Bi2ScNaO6 in R3, tellurium-for-bismuth substitution (site 1 of 2), x_Te = 7.14%
functional: r2SCAN
lattice constant a: 5.596 Å
unit-cell parameter c: 15.54 Å
⟨d⟩ from the doped site to its 6 NNs: 1.949 Å
lattice volume change on a per-atom basis: 0.080 %

ZnCa2NSb in P2_1/m
functional: r2SCAN
cell volume per atom: 21.8 Å3/atom

Au3AgPd4V4 in C2
functional: PET-OMat-S (machine-learned potential)
K0: 157 GPa

ordered Zr2FePtSb0.5As1.5 in C2
functional: r2SCAN
E_form: -0.85 eV/atom

ordered Sr1.5Ca0.5NH in R-3m
functional: HSE06
cell volume per atom: 18.8 Å3/atom

HgCd3Mg2Te6 in P3m1, neutral cadmium vacancy defect (site 1 of 3), 36-atom host supercell, chemical potentials taken from the elemental phases
functional: PET-OMAD-S (machine-learned potential)
E_form: 2.27 eV

OsRb2Cl4Br2 in I4/mmm, (100) surface plane, d_slab = 10.7 Å
functional: HSE06
largest on-site spin moment: 1.640 Bohr magnetons

Pb6YSr in Fm-3m, silver-for-lead substitution, 1 out of 24
functional: r2SCAN
remark: doubtful
substitution energy: 0.43 eV

Ga2MgSiN4 in I-42m, indium-for-gallium substitution, 1 out of 10
functional: SCAN
remark: doubtful: it includes the strain energy of another functional's geometry
substitution energy: 1.38 eV

Al4C2SSe in I-4
functional: HSE12
calculated largest spacing between adjacent energy levels near the Fermi level: 2.573 eV
calculated electronic gap between occupied and empty levels: 2.573 eV

Gd4Sr3O9 in R3, neutral gadolinium vacancy defect (site 4 of 4), 32-atom host supercell, chemical potentials taken from the elemental phases
functional: HSE06
remark: doubtful: it includes the strain energy of another functional's geometry
E_form: 13.46 eV

Sc5AsSe5 in C2/m, (100) surface plane, d_slab = 11.4 Å
functional: LDA
E_vac − EF: 3.71 eV

ordered Sr0.5Ca0.5SnTe2 in P2/m, bismuth-for-tin substitution (site 1 of 2), 1 out of 8
functional: PET-OMat-S (machine-learned potential)
substitution energy: 0.88 eV

IrMnTiGe in F-43m, neutral iridium vacancy defect, 32-atom host supercell, chemical potentials taken from the elemental phases
functional: r2SCAN+rVV10
remark: doubtful
E_form: 1.41 eV

Pd3PtNi4Ge2Ti2 in I4mm
functional: optPBE-vdW
remark: doubtful: it includes the strain energy of another functional's geometry
E_form: -0.38 eV/atom

Cd2SrK2O4 in C2/m, (010) surface plane, d_slab = 5.6 Å
functional: r2SCAN+D3(BJ)-ATM
E_surf: 0.79 J/m^2